Q: What does r2SCAN give for UNi4Zn (space group F-43m)?
A: The mass per unit volume is 11.20 g cm⁻³, the energy above the lowest-energy combination of other phases is -11 meV per atom, the cohesive energy (E_coh) is 4.52 eV/atom and the D(E_F) is 1.06 per eV per atom.

Task: estimate the r²SCAN+rVV10 result for the N4S4O3(10-2) surface (space group P2_1/c, No. 14).
Answer: surface energy per unit area 0.13 J/m^2

Q: What does r2SCAN give for the CuMg4(110) surface (space group I4/m, No. 87) (remark: on (110), next to Mg)?
A: The energy barrier for dissociating gaseous H2 on the surface (r²SCAN) is 0.907 eV, the r2SCAN final-state (FS) energy of H2 split into neighbouring adsorbates is -0.27 eV and the E_TS for H2 dissociation in r2SCAN is 0.91 eV.

Task: estimate the HSE06 result for SnZrO4 (space group P2/c, No. 13).
Answer: calculated VBM–CBM gap 5.30 eV

Task: estimate the G₀W₀@r²SCAN result for Cs2NaGaF6 (space group R-3m).
Answer: calculated E_g^G₀W₀ 11.10 eV

Task: estimate the r2SCAN result for Ag8In3 (space group P21/m).
Answer: atomic volume 18.5 A^3/atom

Task: estimate the r²SCANh result for Zn15HgAg8B8O32 (space group I-4, No. 82).
Answer: calculated band gap in the presence of spin-orbit coupling 1.64 eV, mass per unit volume 6.56 g cm⁻³ and energy above the lowest-energy combination of other phases 51 meV per atom

Task: estimate the TASK result for SnGa2S (space group I-42d, No. 122).
Answer: calculated TASK band gap indirectness (E_dir − E_g) 0.00 eV

Task: estimate the r²SCAN+U result for the Nb8Co8BeSr15O48(-111) surface (space group P1, No. 1) (spin-restricted) (remark: may be polar).
Answer: surface energy per unit area 1.63 J/m^2

Task: estimate the r2SCAN result for the URh2O6(103) surface (space group P4_2/mnm, No. 136).
Answer: surface energy per unit area 1.62 J/m^2

Task: estimate the r2SCAN result for TiSc3O6 (space group R-3, No. 148).
Answer: crystal elongation from the Wulff construction 1.05, flatness of the equilibrium crystal habit 1, mean surface energy of the equilibrium morphology 1.394 J/m^2 and 5 nm particle formation energy -3.528 eV/atom

Q: What does r2SCAN give for the stannite HgCu2SiTe4(103) surface (space group I-42m, No. 121)?
A: The surface energy per unit area is 0.38 J/m^2.